Calculated properties

Formula & Symmetry & Method & Result \\
\hline
Rb3TlO3 & P21/c & r²SCAN & shear modulus G 10.2 GPa; Young's modulus 27.8 GPa; Poisson's ratio (μ) 0.36; density 5.27 g/cc; bulk modulus under hydrostatic loading 33.2 GPa; Ranganathan–Ostoja-Starzewski anisotropy index 1.3 \\
Ag2CdSnSe2S2 & Fmm2 & HSE & theoretical band gap 0.91 eV \\
monoclinic Mn7V5O16 & No. 14 & r2SCAN+U shifted to the HSE06 gap & static refractive index n(0) 2.30; ε_inf 5.30; index of refraction at 589 nm 2.59; birefringence in the long-wavelength limit 0.221; birefringence Δn at 589 nm 0.292; direct absorption edge (α = 1 μm⁻¹) 1.76 eV \\
BaCa(O2)2 & P-1 & HSE & theoretical direct gap Eg^dir 4.64 eV; bandgap calculated with spin–orbit coupling (SOC) 4.64 eV \\